r²SCAN run on CrNi₉Zn₂ [P4/mmm, no. 123] finished: unscreened free-electron (Drude) plasma energy = 3.48 eV, smallest eigenvalue of the unscreened plasma frequency tensor = 2.59 eV, lowest plasmon energy = 11.33 eV, quasi-static Q_LSPR (−ε1/ε2) at 633 nm = 0.69, total solar absorptance of an opaque surface = 30 %, light transmittance τv of a 10 nm layer = 18 %
r²SCAN run on Sc4IrAg3 [P4/mmm] finished: unscreened free-electron (Drude) plasma energy = 5.18 eV, smallest eigenvalue of the unscreened plasma frequency tensor = 5.09 eV, lowest plasmon energy = 11.53 eV, quasi-static Q_LSPR (−ε1/ε2) at 633 nm = 0.38, total solar absorptance of an opaque surface = 42 %, light transmittance τv of a 10 nm layer = 50 %
r²SCAN run on Sr₂Pt₃Cu [R3̄m, no. 166] finished: unscreened free-electron (Drude) plasma energy = 4.16 eV, smallest eigenvalue of the unscreened plasma frequency tensor = 3.93 eV, lowest plasmon energy = 21.86 eV, quasi-static Q_LSPR (−ε1/ε2) at 633 nm = 0.06, total solar absorptance of an opaque surface = 43 %, light transmittance τv of a 10 nm layer = 25 %
r²SCAN run on BaAlSi [P6₃/mmc, no. 194] finished: unscreened free-electron (Drude) plasma energy = 3.34 eV, smallest eigenvalue of the unscreened plasma frequency tensor = 2.27 eV, lowest plasmon energy = 11.21 eV, total solar absorptance of an opaque surface = 61 %, light transmittance τv of a 10 nm layer = 38 %, hyperbolic window width = 0.19 eV
r²SCAN run on Sc2RuGe [P4/mmm] finished: unscreened free-electron (Drude) plasma energy = 4.77 eV, smallest eigenvalue of the unscreened plasma frequency tensor = 3.76 eV, lowest plasmon energy = 15.61 eV, quasi-static Q_LSPR (−ε1/ε2) at 633 nm = 0.00, total solar absorptance of an opaque surface = 44 %, light transmittance τv of a 10 nm layer = 26 %
r²SCAN run on MgZr₂Ta [Pmmm, no. 47] finished: unscreened free-electron (Drude) plasma energy = 4.34 eV, smallest eigenvalue of the unscreened plasma frequency tensor = 3.30 eV, lowest plasmon energy = 16.37 eV, quasi-static Q_LSPR (−ε1/ε2) at 633 nm = 0.15, total solar absorptance of an opaque surface = 40 %, light transmittance τv of a 10 nm layer = 21 %
r²SCAN run on Au8Ge2Bi [C2/m] finished: unscreened free-electron (Drude) plasma energy = 4.84 eV, smallest eigenvalue of the unscreened plasma frequency tensor = 4.12 eV, lowest plasmon energy = 10.58 eV, quasi-static Q_LSPR (−ε1/ε2) at 633 nm = 0.72, total solar absorptance of an opaque surface = 29 %, light transmittance τv of a 10 nm layer = 22 %
r²SCAN run on Y₃Au₄Ge₂Si₂ [Immm, no. 71] finished: unscreened free-electron (Drude) plasma energy = 2.89 eV, smallest eigenvalue of the unscreened plasma frequency tensor = 2.13 eV, lowest plasmon energy = 14.80 eV, total solar absorptance of an opaque surface = 49 %, light transmittance τv of a 10 nm layer = 22 %, hyperbolic window width = 0.00 eV